Calculated properties

| compound | system | functional | remark | result |
|---|---|---|---|---|
| dissociation of adsorbed CH₃CHCH into adsorbed CH₃CCH and H on Ni(111) | - | harmonic transition-state theory on optB88-vdW//rev-vdW-DF2 | the same calculation in rev-vdW-DF2 missed its lab check on barriers | log10 kf(200 °C) in s⁻¹ 9.6; log10 kf(300 °C) in s⁻¹ 10.1; log10 kf(400 °C) in s⁻¹ 10.5; log10(k_rev/s⁻¹) at 300 °C, per site at unit coverages 4.4 |
| process e⁻ + CF₃CF₂CHF₂ → C₂F₅⁻ + CHF₂ (DEA, gas phase) | parent molecule: 1,1,1,2,2,3,3-heptafluoropropane | PBE0-D3(BJ)//ωB97X-D3(BJ) | not checked against measurements | 0 K thermochemical threshold energy 2.03 eV |
| adsorbate-free Rh(111) surface | ordered monolayer of the phosphonic acid C12H27O3P (R-PO(OH)2 → RPO3H* + ½ H2, R = dodecyl), molecular coverage 4.02 nm⁻², 1 per periodic cell | r2SCAN+rVV10 on rev-vdW-DF2 geometries | this kind of calculation missed its lab check; such changes were mostly too negative | work-function modification Δϕ due to the coating -1.80 eV |
| surface reaction Al(N(CH₃)₂)2F(ads) → Al(N(CH₃)₂)F(ads) + N(CH₃)₂(ads) on Al₃Ti(110) with Al termination | - | rev-vdW-DF2 | this method missed its lab check | intrinsic activation energy of the surface step, from the adsorbed reactant 0.90 eV; apparent activation barrier, referenced to the gas-phase reactant -1.94 eV |
| H interstitial in amorphous In-Ga-Zn-O (In:Ga:Zn = 3:1:2) | Q = -1, μ3-hydroxo, r(M–O) = 1.94, 2.23, 2.33 Å for M = Zn, In, Ga, shortest r(H···O′) = 2.0 Å | r2SCAN meta-GGA | a learned potential made the glass; this method's wavenumbers just missed their lab check | O-H stretching mode frequency (harmonic) 3466 cm⁻¹; d(O–H) 0.980 Å; Bader charge of H 0.62 e |
| gas-phase reaction SbMe2(OEt) → SbMe2 + OEt | - | CCSD(T)//PBE0-D3(BJ) | not checked against measurements | BDE at 298 K 297.1 kJ/mol |
| the aqueous cleavage of the Si-N bond of Si(OH)2-NH in the ring Si(OH)2NH(SiH2NH)2 (a cluster model of silicon nitride) by HF with H3O⁺ | 3 further explicit waters, etchant at 1 mol/L, its parts already together, an alternative to the lowest path found, associative path | ωB97M-V/C-PCM//B3LYP-D4 | this method missed its lab check; rough, as a constrained structure stands in for a saddle; ωB97M-V's Si-N barriers are far below those from measured etch rates | Δ‡G at 25 °C (greatest increase from the reactants or any preceding local minimum) 16.0 kJ/mol |
| reaction AlH(Me-amd)* → Al(Me-amd)* + H* on Al/Ni-terminated NiAl(110) | Me-amd: N,N'-dimethylacetamidinate | rev-vdW-DF2 | this method puts whole depositions too far uphill | ΔE_rxn (species adsorbed separately) -0.08 eV |
| amorphous InGaZnO4 of low density (5.53 g/cm³) | O atom (bonded to 1 In, 1 Ga and 1 Zn; 3.36 Å from the defect) at interstitial H (charge -1; as H on metal; nearest metals In at 1.7 Å, Zn at 2.7 Å, In at 2.7 Å, Zn at 3.9 Å and Ga at 3.9 Å) | HSE06 on r2SCAN geometries | such values missed their lab check; a learned potential made the glass; usually not the lowest form at this charge; includes a lasting rearrangement of the glass; the sign means little, as η is near 1 | ¹⁷O quadrupole coupling constant (C_Q) 5.40 MHz |
| aqueous oxidation of the Ge-H bond of GeH(GeH3)2-H (a cluster model of germanium) by H2O2 with HCl | 3 more explicit waters, c(etchant) = 1 mol/L, etchant preassembled, oxidation in one step | r2SCAN-D4/SMD//B3LYP-D4 | this method missed its lab check; the change with temperature is unreliable; B3LYP-D4 and ωB97M-V disagree, so the saddle may be misplaced; ωB97M-V's barriers for Ge and SiGe are far above those from measured etch rates | base-10 logarithm of the per-bond Eyring rate in s⁻¹ at 80 °C and a pre-associated etchant concentration of 1 mol L⁻¹ 0.5 |
| dimerized Si(100)-(2×1) with one terminal Si-H bond per dimer atom | etch step F2(g) → F (on a further Si and a further Si) + F (on a further Si), with the surface's Si-Si and Si-Si parted (the first reaction of F2 near the Si-O back bond of (*O)2(*SiH)SiH; O inserted in two of its back bonds), in-plane cell area of 1.18 nm² | RPBE//r2SCAN+rVV10 | not checked against measurements | ΔE_rxn from isolated reactants to product -4.59 eV |
| Al2O3 | recoiling O atom, corundum structure, bonded to 4 Al, 190-atom cell at 0 K, kicked about 3° off [-1010], 48° from pointing at a bonded neighbour, on a line that passes 0.1 Å from the O atom 2.5 Å ahead, one trajectory after a recoil of 22.6 eV | HSE06 on r2SCAN geometries | not checked against measurements | excess potential energy ΔE_pot over the pristine lattice at the trajectory's highest-energy snapshot 17.71 eV |